First-principles data

crystal	symmetry	case	theory	result
Hf4Co2NiPt	Pm	-	PBEsol	density of states within about 0.2 eV of the Fermi energy 0.691 states/eV per atom
α-TiCl3	-	in the VCl3 lattice	r²SCAN+rVV10	density of states within about 0.2 eV of the Fermi energy 0.706 states/eV per atom; spin polarization P close to the Fermi level 100 %; maximum site-projected spin moment 0.866 μB
full-Heusler LuNi2Sn	-	in the UNi2Sn lattice	PBEsol	density of states within about 0.2 eV of the Fermi energy 0.657 states/eV per atom; average Fermi velocity 3.973 10⁵ m/s; Hill shear modulus 35.47 GPa; Young's modulus (Voigt–Reuss–Hill average) 96.48 GPa; elastic tensor component C11 161.7 GPa; elastic tensor component C12 91.27 GPa
ordered Pb2Se2.5S0.5	C2/m	in the Sn4Se5S lattice	r²SCAN-L	density of states within about 0.2 eV of the Fermi energy 0.138 states/eV per atom